Computed values

| compound | symmetry | method | result |
|---|---|---|---|
| Sc3Co4Ag | Im-3m | r2SCAN | mean atomic volume 15 A^3/atom |
| rock-salt yttrium monotelluride | No. 225 | r2SCAN | plasma frequency anisotropy ω_p,mid/ω_p,max along the principal axes 1; total solar absorptance of a smooth, flat surface 42 %; daylight transmittance at a film thickness of 200 nm 1 %; LSPR quality factor −ε′/ε″ (λ = 555 nm) 0.27; reflectance (555 nm) 29 %; polarization contrast in reflectance at 555 nm 0 points |
| Sr3PbHf4Ge4O20 | C2 | r2SCAN | mean atomic volume 14 A^3/atom |
| BAsO3 | No. 9 | r2SCAN | theoretical energy band gap 5.0 eV |